DFT results

InSbS3 (No. 62), scheme: MBD-FI, parts: chains by HSE06 without dispersion (on r²SCAN+rVV10's structures) -> HSE06 chain binding energy without vdW correction 182 meV/Å